Relaxed structures from a DFT study of interstitial Mn at the Lomer edge dislocation in Si (Fd-3m)

They can include metastable forms and reference structures, such as a clean host or a free molecule. Learned potentials proposed many of the starting structures, and made any amorphous part.

The defect in the dipole's cell (MnSi560, charge +2, net moment 5 μB), relaxed in r2SCAN:
561
Lattice="19.118 -19.3038 -1.9265 19.1181 19.3038 1.9234 0 0 15.3992" pbc="T T T"
Si 19.207 -17.253 -0.002
Si 21.22 -15.867 -0.002
Si 17.399 -15.846 -0.002
Si 15.925 -11.695 -0.001
Si 19.638 -11.742 -0.002
Si 23.473 -11.733 -0.003
Si 12.213 -11.483 -0.001
Si 25.451 -10.368 -0.003
Si 17.801 -10.312 -0.002
Si 21.558 -10.344 -0.003
Si 10.194 -10.221 -0.002
Si 14.141 -10.236 -0.002
Si 8.271 -6.458 -0.001
Si 12.115 -6.458 -0.001
Si 15.826 -6.304 -0.001
Si 19.531 -6.193 -0.002
Si 23.396 -6.167 -0.003
Si 27.35 -6.036 -0.003
Si 31.275 -6.036 -0.003
Si 10.193 -5.227 -0.001
Si 6.485 -5.013 -0.001
Si 13.901 -5.013 -0.001
Si 17.581 -4.811 -0.002
Si 21.396 -4.805 -0.002
Si 25.289 -4.74 -0.003
Si 33.336 -4.741 -0.003
Si 29.312 -4.574 -0.003
Si 9.002 -1.24 -0.001
Si 11.384 -1.24 -0.001
Si 5.412 -0.763 0
Si 14.974 -0.762 -0.002
Si 1.543 -0.711 0
Si 18.844 -0.71 -0.002
Si 22.716 -0.671 -0.003
Si 35.909 -0.67 -0.004
Si 26.657 -0.554 -0.003
Si 31.968 -0.554 -0.003
Si 18.852 -18.595 1.924
Si 17.586 -14.491 1.924
Si 21.398 -14.497 1.923
Si 19.535 -13.107 1.924
Si 23.398 -13.134 1.923
Si 15.836 -12.992 1.93
Si 14.054 -8.99 1.945
Si 17.788 -8.981 1.926
Si 21.554 -8.955 1.923
Si 25.45 -8.934 1.922
Si 29.312 -8.927 1.922
Si 8.256 -7.73 1.924
Si 12.131 -7.73 1.923
Si 15.906 -7.611 1.926
Si 19.632 -7.558 1.923
Si 23.472 -7.568 1.922
Si 27.376 -7.483 1.922
Si 10.193 -3.985 1.926
Si 6.582 -3.715 1.926
Si 13.805 -3.715 1.925
Si 17.387 -3.457 1.923
Si 21.213 -3.436 1.923
Si 25.16 -3.344 1.922
Si 33.465 -3.345 1.922
Si 29.313 -3.115 1.922
Si 8.504 -2.472 1.924
Si 11.882 -2.472 1.925
Si 4.984 -2.094 1.925
Si 15.402 -2.093 1.923
Si 19.198 -2.052 1.923
Si 23.055 -2.021 1.922
Si 35.569 -2.021 1.922
Si 27.058 -1.901 1.922
Si 31.567 -1.901 1.922
Si 7.941 1.897 1.924
Si 12.446 1.897 1.924
Si 3.942 2.021 1.925
Si 16.446 2.022 1.924
Si 20.3 2.051 1.923
Si 24.089 2.088 1.923
Si 34.537 2.089 1.921
Si 27.594 2.455 1.921
Si 31.031 2.454 1.922
Si 10.193 3.113 1.924
Si 6.045 3.345 1.924
Si 14.341 3.344 1.924
Si 18.286 3.437 1.924
Si 22.108 3.457 1.924
Si 25.684 3.713 1.922
Si 32.94 3.713 1.922
Si 29.313 3.929 1.922
Mn 29.314 6.502 1.921
Si 8.258 7.484 1.924
Si 12.129 7.484 1.924
Si 16.033 7.57 1.924
Si 19.869 7.561 1.924
Si 23.581 7.609 1.923
Si 27.293 7.821 1.923
Si 10.194 8.928 1.924
Si 14.054 8.935 1.924
Si 17.948 8.958 1.924
Si 21.705 8.992 1.923
Si 25.366 9.068 1.923
Si 23.679 13 1.923
Si 16.11 13.136 1.924
Si 19.974 13.11 1.924
Si 18.109 14.498 1.923
Si 21.924 14.491 1.923
Si 10.194 -8.989 1.95
Si 19.206 -17.252 3.848
Si 21.22 -15.866 3.848
Si 17.397 -15.844 3.85
Si 19.633 -11.741 3.848
Si 23.472 -11.733 3.847
Si 25.451 -10.368 3.847
Si 21.555 -10.345 3.848
Si 19.532 -6.192 3.848
Si 23.396 -6.167 3.847
Si 27.35 -6.036 3.847
Si 31.275 -6.036 3.847
Si 10.193 -5.231 3.85
Si 6.487 -5.017 3.849
Si 13.901 -5.016 3.849
Si 17.582 -4.811 3.849
Si 21.396 -4.805 3.848
Si 25.289 -4.74 3.847
Si 33.336 -4.741 3.847
Si 29.312 -4.574 3.847
Si 9.002 -1.241 3.85
Si 11.384 -1.241 3.85
Si 5.412 -0.763 3.85
Si 14.974 -0.762 3.849
Si 1.544 -0.711 3.85
Si 18.844 -0.711 3.849
Si 22.716 -0.671 3.848
Si 35.909 -0.67 3.847
Si 26.657 -0.554 3.847
Si 31.968 -0.554 3.847
Si 7.545 0.548 3.849
Si 12.841 0.548 3.849
Si 3.605 0.669 3.85
Si 16.782 0.67 3.848
Si 20.653 0.709 3.848
Si 24.525 0.761 3.849
Si 34.101 0.762 3.848
Si 28.121 1.232 3.847
Si 30.504 1.232 3.848
Si 10.194 4.573 3.849
Si 6.171 4.742 3.849
Si 14.216 4.741 3.849
Si 18.108 4.806 3.849
Si 21.921 4.812 3.849
Si 25.596 5.017 3.841
Si 33.028 5.017 3.84
Si 8.232 6.037 3.849
Si 12.155 6.037 3.849
Si 16.107 6.168 3.849
Si 19.971 6.196 3.85
Si 17.952 10.347 3.849
Si 14.056 10.369 3.849
Si 16.034 11.735 3.849
Si 19.872 11.745 3.849
Si 12.13 11.821 3.849
Si 22.118 15.846 3.849
Si 18.292 15.868 3.849
Si 20.308 17.251 3.848
Si 15.903 -11.68 3.853
Si 12.12 -11.549 3.855
Si 10.194 -10.283 3.861
Si 14.057 -10.299 3.85
Si 17.791 -10.317 3.85
Si 8.272 -6.463 3.854
Si 12.115 -6.462 3.854
Si 15.828 -6.303 3.853
Si 29.313 5.159 3.93
Si 23.671 6.311 3.854
Si 27.38 6.469 3.856
Si 31.244 6.469 3.856
Si 21.717 10.323 3.851
Si 25.451 10.313 3.87
Si 23.599 11.693 3.851
Si 18.852 -18.593 5.773
Si 17.588 -14.488 5.774
Si 21.4 -14.497 5.773
Si 19.538 -13.107 5.773
Si 23.399 -13.134 5.772
Si 15.836 -12.994 5.776
Si 10.194 -8.998 5.782
Si 14.05 -9.007 5.773
Si 17.787 -8.981 5.774
Si 21.554 -8.954 5.772
Si 25.45 -8.934 5.772
Si 29.312 -8.926 5.772
Si 8.258 -7.742 5.775
Si 12.13 -7.742 5.775
Si 15.897 -7.622 5.772
Si 19.632 -7.559 5.773
Si 23.472 -7.568 5.772
Si 27.376 -7.483 5.772
Si 10.193 -3.988 5.776
Si 6.582 -3.717 5.775
Si 13.805 -3.717 5.775
Si 17.387 -3.458 5.774
Si 21.213 -3.436 5.773
Si 25.16 -3.343 5.772
Si 33.465 -3.344 5.772
Si 29.313 -3.113 5.772
Si 8.504 -2.474 5.774
Si 11.882 -2.474 5.774
Si 4.984 -2.095 5.774
Si 15.402 -2.094 5.773
Si 19.197 -2.053 5.774
Si 23.055 -2.021 5.773
Si 35.569 -2.021 5.772
Si 27.058 -1.899 5.773
Si 31.567 -1.899 5.773
Si 7.941 1.897 5.774
Si 12.446 1.897 5.774
Si 3.942 2.022 5.774
Si 16.446 2.022 5.773
Si 20.301 2.052 5.773
Si 24.096 2.098 5.771
Si 34.529 2.099 5.769
Si 27.601 2.459 5.77
Si 31.024 2.458 5.771
Si 10.193 3.113 5.774
Si 6.045 3.345 5.774
Si 14.341 3.344 5.774
Si 18.286 3.437 5.774
Si 22.11 3.459 5.775
Si 25.693 3.724 5.776
Si 32.931 3.724 5.775
Si 8.258 7.484 5.774
Si 12.129 7.484 5.774
Si 16.034 7.57 5.774
Si 19.873 7.562 5.774
Si 23.603 7.623 5.777
Si 27.386 7.755 5.779
Si 10.194 8.928 5.774
Si 14.055 8.935 5.774
Si 17.95 8.958 5.774
Si 21.715 8.987 5.775
Si 25.449 9.004 5.775
Si 23.678 13.001 5.777
Si 16.11 13.136 5.774
Si 19.973 13.11 5.774
Si 18.109 14.499 5.774
Si 21.923 14.492 5.774
Si 29.313 3.94 5.859
Si 19.206 -17.251 7.698
Si 21.22 -15.866 7.697
Si 17.397 -15.844 7.698
Si 15.901 -11.678 7.698
Si 19.634 -11.74 7.698
Si 23.472 -11.733 7.697
Si 12.132 -11.545 7.699
Si 25.451 -10.368 7.697
Si 10.194 -10.29 7.698
Si 14.058 -10.29 7.698
Si 17.79 -10.318 7.698
Si 21.556 -10.345 7.697
Si 8.27 -6.466 7.699
Si 12.116 -6.465 7.698
Si 15.824 -6.31 7.698
Si 19.531 -6.192 7.698
Si 23.396 -6.166 7.697
Si 27.35 -6.035 7.697
Si 31.275 -6.036 7.697
Si 10.193 -5.236 7.699
Si 6.487 -5.019 7.699
Si 13.9 -5.018 7.699
Si 17.578 -4.816 7.698
Si 21.396 -4.805 7.698
Si 25.289 -4.74 7.697
Si 33.336 -4.74 7.697
Si 29.312 -4.574 7.697
Si 9.002 -1.241 7.698
Si 11.384 -1.241 7.699
Si 5.412 -0.764 7.699
Si 14.974 -0.763 7.698
Si 1.543 -0.71 7.699
Si 18.844 -0.71 7.698
Si 22.717 -0.667 7.696
Si 35.907 -0.667 7.695
Si 31.968 -0.55 7.697
Si 26.657 -0.55 7.697
Si 7.545 0.548 7.699
Si 12.841 0.548 7.699
Si 3.605 0.669 7.699
Si 16.782 0.67 7.698
Si 20.654 0.711 7.698
Si 24.526 0.766 7.697
Si 34.099 0.767 7.696
Si 28.12 1.237 7.701
Si 30.506 1.236 7.702
Si 10.193 4.574 7.699
Si 6.172 4.742 7.699
Si 14.215 4.741 7.699
Si 18.106 4.807 7.699
Si 21.919 4.815 7.699
Si 25.598 5.024 7.7
Si 33.027 5.024 7.699
Si 29.313 5.264 7.723
Si 8.233 6.037 7.699
Si 12.154 6.037 7.699
Si 16.106 6.168 7.699
Si 19.969 6.196 7.699
Si 23.67 6.309 7.7
Si 27.379 6.472 7.702
Si 31.246 6.473 7.702
Si 17.952 10.348 7.699
Si 21.719 10.323 7.699
Si 25.455 10.296 7.698
Si 14.056 10.37 7.699
Si 16.034 11.735 7.699
Si 19.873 11.744 7.699
Si 23.609 11.681 7.697
Si 12.13 11.821 7.699
Si 22.118 15.845 7.7
Si 18.292 15.868 7.699
Si 20.308 17.251 7.699
Si 18.852 -18.594 9.622
Si 17.588 -14.488 9.622
Si 21.4 -14.497 9.622
Si 19.538 -13.107 9.622
Si 23.399 -13.134 9.622
Si 15.836 -12.994 9.62
Si 10.194 -8.998 9.614
Si 14.05 -9.007 9.622
Si 17.787 -8.981 9.622
Si 21.554 -8.954 9.622
Si 25.45 -8.933 9.622
Si 29.312 -8.926 9.622
Si 8.258 -7.742 9.623
Si 12.13 -7.742 9.622
Si 15.897 -7.622 9.624
Si 19.631 -7.559 9.622
Si 23.472 -7.568 9.622
Si 27.376 -7.482 9.622
Si 10.193 -3.988 9.622
Si 6.582 -3.717 9.623
Si 13.805 -3.717 9.622
Si 17.387 -3.458 9.621
Si 21.215 -3.434 9.622
Si 25.16 -3.342 9.621
Si 33.465 -3.343 9.622
Si 29.313 -3.113 9.622
Si 8.504 -2.474 9.623
Si 11.882 -2.474 9.623
Si 4.984 -2.095 9.624
Si 15.402 -2.094 9.623
Si 19.197 -2.052 9.622
Si 23.056 -2.018 9.622
Si 35.568 -2.018 9.621
Si 27.058 -1.898 9.621
Si 31.567 -1.899 9.622
Si 7.941 1.897 9.623
Si 12.446 1.897 9.623
Si 3.942 2.022 9.624
Si 16.446 2.022 9.623
Si 20.3 2.052 9.623
Si 24.095 2.097 9.623
Si 34.53 2.097 9.621
Si 27.617 2.478 9.621
Si 31.009 2.478 9.622
Si 10.193 3.113 9.623
Si 6.046 3.345 9.623
Si 14.341 3.344 9.624
Si 18.286 3.437 9.623
Si 22.109 3.459 9.623
Si 25.693 3.718 9.622
Si 32.932 3.718 9.621
Si 29.313 3.983 9.621
Si 8.258 7.484 9.623
Si 12.129 7.484 9.624
Si 16.033 7.57 9.624
Si 19.873 7.563 9.623
Si 23.605 7.625 9.622
Si 27.375 7.758 9.623
Si 10.194 8.928 9.623
Si 14.054 8.935 9.624
Si 17.95 8.958 9.624
Si 21.716 8.986 9.623
Si 25.447 9.013 9.622
Si 23.681 12.993 9.623
Si 16.11 13.137 9.624
Si 19.974 13.11 9.624
Si 18.109 14.499 9.624
Si 21.926 14.487 9.623
Si 19.206 -17.252 11.548
Si 21.219 -15.866 11.547
Si 17.398 -15.844 11.546
Si 15.903 -11.68 11.543
Si 19.633 -11.741 11.546
Si 23.472 -11.733 11.547
Si 12.12 -11.549 11.542
Si 25.45 -10.368 11.547
Si 10.194 -10.283 11.535
Si 14.057 -10.299 11.545
Si 17.791 -10.317 11.546
Si 21.555 -10.345 11.546
Si 8.272 -6.463 11.544
Si 12.115 -6.462 11.543
Si 15.828 -6.303 11.544
Si 19.532 -6.192 11.546
Si 23.396 -6.166 11.546
Si 27.35 -6.035 11.546
Si 31.274 -6.036 11.546
Si 10.193 -5.231 11.548
Si 6.486 -5.016 11.549
Si 13.901 -5.016 11.548
Si 17.582 -4.811 11.547
Si 21.397 -4.804 11.546
Si 25.289 -4.739 11.546
Si 33.335 -4.741 11.547
Si 29.312 -4.574 11.546
Si 9.002 -1.241 11.547
Si 11.384 -1.241 11.548
Si 5.412 -0.763 11.549
Si 14.974 -0.762 11.547
Si 1.543 -0.71 11.549
Si 18.844 -0.71 11.547
Si 22.717 -0.667 11.548
Si 35.907 -0.667 11.547
Si 26.657 -0.55 11.546
Si 31.968 -0.55 11.546
Si 7.545 0.548 11.548
Si 12.841 0.548 11.548
Si 3.605 0.67 11.549
Si 16.782 0.67 11.548
Si 20.653 0.71 11.547
Si 24.526 0.766 11.548
Si 34.099 0.767 11.546
Si 28.119 1.236 11.54
Si 30.505 1.236 11.541
Si 10.193 4.574 11.548
Si 6.172 4.742 11.548
Si 14.215 4.741 11.549
Si 18.106 4.807 11.548
Si 21.919 4.815 11.547
Si 25.598 5.024 11.544
Si 33.027 5.024 11.543
Si 29.313 5.264 11.52
Si 8.233 6.037 11.548
Si 12.154 6.037 11.548
Si 16.106 6.168 11.548
Si 19.969 6.196 11.547
Si 23.67 6.309 11.544
Si 27.379 6.472 11.543
Si 31.246 6.473 11.542
Si 17.952 10.348 11.548
Si 21.719 10.322 11.547
Si 25.455 10.296 11.547
Si 14.056 10.37 11.548
Si 16.034 11.735 11.548
Si 19.874 11.743 11.548
Si 23.609 11.681 11.549
Si 12.13 11.821 11.548
Si 22.117 15.845 11.546
Si 18.291 15.87 11.548
Si 20.308 17.252 11.547
Si 10.193 -8.988 13.446
Si 29.314 3.938 13.384
Si 18.852 -18.594 13.472
Si 17.585 -14.491 13.472
Si 21.398 -14.497 13.472
Si 19.535 -13.107 13.471
Si 23.398 -13.134 13.471
Si 15.835 -12.992 13.466
Si 14.054 -8.99 13.451
Si 17.788 -8.981 13.47
Si 21.554 -8.954 13.471
Si 25.45 -8.934 13.471
Si 29.312 -8.926 13.472
Si 8.255 -7.73 13.474
Si 12.13 -7.73 13.474
Si 15.906 -7.611 13.47
Si 19.633 -7.558 13.471
Si 23.472 -7.568 13.471
Si 27.376 -7.483 13.471
Si 10.193 -3.986 13.472
Si 6.582 -3.715 13.473
Si 13.805 -3.715 13.472
Si 17.387 -3.457 13.472
Si 21.213 -3.436 13.472
Si 25.16 -3.343 13.471
Si 33.465 -3.344 13.471
Si 29.313 -3.114 13.471
Si 8.504 -2.472 13.473
Si 11.882 -2.472 13.474
Si 4.984 -2.094 13.474
Si 15.402 -2.093 13.472
Si 19.197 -2.052 13.472
Si 23.055 -2.021 13.471
Si 35.569 -2.021 13.471
Si 27.058 -1.899 13.47
Si 31.567 -1.899 13.47
Si 7.941 1.897 13.473
Si 12.446 1.897 13.473
Si 3.942 2.022 13.474
Si 16.446 2.022 13.473
Si 20.301 2.052 13.472
Si 24.096 2.098 13.474
Si 34.53 2.098 13.473
Si 27.601 2.458 13.471
Si 31.025 2.457 13.472
Si 10.193 3.113 13.473
Si 6.045 3.345 13.473
Si 14.341 3.344 13.473
Si 18.286 3.437 13.473
Si 22.109 3.459 13.471
Si 25.693 3.724 13.468
Si 32.932 3.724 13.467
Si 8.258 7.484 13.473
Si 12.129 7.484 13.473
Si 16.034 7.57 13.473
Si 19.873 7.562 13.472
Si 23.603 7.623 13.467
Si 27.386 7.754 13.466
Si 10.194 8.928 13.473
Si 14.055 8.935 13.473
Si 17.95 8.958 13.473
Si 21.715 8.987 13.471
Si 25.449 9.004 13.47
Si 23.677 13.001 13.468
Si 16.11 13.137 13.473
Si 19.973 13.111 13.472
Si 18.109 14.499 13.472
Si 21.923 14.492 13.472
Si 29.312 5.158 15.313
Si 7.545 0.549 15.399
Si 12.841 0.549 15.398
Si 3.605 0.669 15.399
Si 16.782 0.67 15.398
Si 20.654 0.71 15.397
Si 24.525 0.761 15.396
Si 34.101 0.762 15.394
Si 28.121 1.232 15.394
Si 30.504 1.232 15.395
Si 10.193 4.573 15.398
Si 6.171 4.741 15.398
Si 14.216 4.741 15.398
Si 18.108 4.807 15.398
Si 21.921 4.811 15.397
Si 25.596 5.017 15.403
Si 33.028 5.016 15.402
Si 8.232 6.037 15.398
Si 12.155 6.037 15.398
Si 16.107 6.168 15.398
Si 19.971 6.196 15.397
Si 23.671 6.311 15.391
Si 27.381 6.469 15.389
Si 31.244 6.469 15.387
Si 17.952 10.348 15.398
Si 21.717 10.323 15.395
Si 25.451 10.313 15.375
Si 14.056 10.37 15.398
Si 16.034 11.735 15.398
Si 19.872 11.745 15.397
Si 23.599 11.693 15.395
Si 12.13 11.821 15.398
Si 22.118 15.846 15.397
Si 18.293 15.868 15.398
Si 20.308 17.252 15.397
